Compound & Space group & System & Theory & Remark & Highest-frequency Γ mode without LO–TO splitting [cm⁻¹] \\
\hline
Ru5Co3Al8 & Pmmm & - & PET-OMat-S (machine-learned potential) & without LO-TO splitting & 365 \\
δ-HfN & - & in the ScN lattice & DFT-LDA & without LO-TO splitting & 537 \\
HfMgO3 & R3m & - & GGA-PBE & without LO-TO splitting & 673 \\
B2 PdCu & Pm-3m & - & MEAM (force field) & without LO-TO splitting & 176 \\
Mg4OSe3 & R3m & - & GGA-PBE & without LO-TO splitting & 562 \\
CdCl2-type NiCl2 & - & - & DFT-LDA & without LO-TO splitting & 281 \\
TaPV2O10 & P4 & - & SevenNet-l3i5 (machine-learned potential) & without LO-TO splitting & 1153 \\
AlSc2Mg & Fm-3m & - & MACE-MPA-0 (machine-learned potential) & without LO-TO splitting & 262 \\